1. RhCo in P-3m1, (11-20) surface, 7.8 Å film: DFT-r2SCAN mean distance to the nearest neighbour 2.438 Å, distance between the film's outermost nuclei 6.561 Å, shortest distance between two atoms 2.294 Å
2. Y2FeGa6, (111) thin film, ca. 15 Å thick, in the ordered crystal's own setting, outermost Ga sites occupied by In: DFT-PBEsol mean distance to the nearest neighbour 2.585 Å, height between the outermost atoms 13.85 Å, distance from a replaced site to the nearest atom of the rest of the film 2.685 Å
3. MgHg4Se5 in I-4m2, (100) surface, 4.3 Å film: DFT-r2SCAN mean distance to the nearest neighbour 2.570 Å, distance between the film's outermost nuclei 2.964 Å, shortest distance between two atoms 2.505 Å
4. tetragonal Hf4NiAl (101) in P4/mcc, 8.1 Å thick: DFT-r2SCAN mean distance to the nearest neighbour 2.635 Å, distance between the film's outermost nuclei 6.713 Å, shortest distance between two atoms 2.490 Å
5. cubic NaBaHgBi (110) in F-43m, 11.3 Å thick: DFT-HSE06 mean distance to the nearest neighbour 3.365 Å, distance between the film's outermost nuclei 9.040 Å, shortest distance between two atoms 3.208 Å
6. CaCuIn in P-62m, (10-10) surface, 12.7 Å film: DFT-r2SCAN mean distance to the nearest neighbour 2.817 Å, distance between the film's outermost nuclei 11.50 Å, shortest distance between two atoms 2.695 Å
7. trigonal RuNi3Cu2 (11-20) in P3m1, 3.8 Å thick: DFT-PBEsol mean distance to the nearest neighbour 2.364 Å, distance between the film's outermost nuclei 2.445 Å, shortest distance between two atoms 2.235 Å
8. hexagonal RhZn2Ga (0001) in P63/mmc, 11.9 Å thick: DFT-r2SCAN mean distance to the nearest neighbour 2.495 Å, distance between the film's outermost nuclei 10.30 Å, shortest distance between two atoms 2.415 Å
9. Ta2Pt4Ni3, (001) thin film, ca. 8 Å thick, in the ordered crystal's own setting, outermost Ni sites occupied by Pd: DFT-PBEsol mean distance to the nearest neighbour 2.648 Å, height between the outermost atoms 6.931 Å, distance from a replaced site to the nearest atom of the rest of the film 2.684 Å
10. triclinic Pt4Cu5Al (001) in P-1, 11.5 Å thick: DFT-r2SCAN mean distance to the nearest neighbour 2.480 Å, distance between the film's outermost nuclei 10.12 Å, shortest distance between two atoms 2.394 Å
11. cubic CaZn (110) in Pm-3m, 15.3 Å thick: DFT-r2SCAN mean distance to the nearest neighbour 3.077 Å, distance between the film's outermost nuclei 13.10 Å, shortest distance between two atoms 3.018 Å
12. monoclinic Rh3Ni2CuAl6 (001) in C2/m, 18.7 Å thick: DFT-r2SCAN mean distance to the nearest neighbour 2.510 Å, distance between the film's outermost nuclei 16.83 Å, shortest distance between two atoms 2.430 Å
13. orthorhombic Zr2AuC (100) in Cmcm, 6.5 Å thick: DFT-r2SCAN mean distance to the nearest neighbour 2.318 Å, distance between the film's outermost nuclei 5.029 Å, shortest distance between two atoms 2.135 Å
14. tetragonal Sr2Pd4As3 (100) in I-4m2, 4.3 Å thick: DFT-r2SCAN mean distance to the nearest neighbour 2.589 Å, distance between the film's outermost nuclei 3.301 Å, shortest distance between two atoms 2.401 Å
15. RbCaSb in P4/nmm, (100) surface, 16.0 Å film: DFT-HSE06 mean distance to the nearest neighbour 3.297 Å, distance between the film's outermost nuclei 13.32 Å, shortest distance between two atoms 3.014 Å
16. tetragonal Pd3CuGa2 (110) in P4/mmm, 8.9 Å thick: DFT-r2SCAN mean distance to the nearest neighbour 2.561 Å, distance between the film's outermost nuclei 7.007 Å, shortest distance between two atoms 2.503 Å